Computed values

[r2SCAN+D3(BJ)] TiSnS2Te2 (space group P3m1), Sb substituting for Sn, 1 in 4: cell parameter a = 3.737 Å, lattice parameter c = 12.77 Å, average nearest-neighbor distance at the 3-coordinate dopant site = 2.711 Å, relative change in mean atomic volume = 0.220 %
[HSEsol] TiSn3S4Se4 (space group R3m): calculated band gap Eg = 0.58 eV
[r2SCAN] CoNiO2 (space group R-3m), (11-20) facet, 8.3 Å film: calculated band gap Eg = 0.00 eV
[PBE+D3(BJ)] MoNbS8W2 (space group Pmm2), bromine substitutional on sulfur (Br_{S}) (next to 2 Mo and 1 W), 1 in 32: energy of substitution = 0.71 eV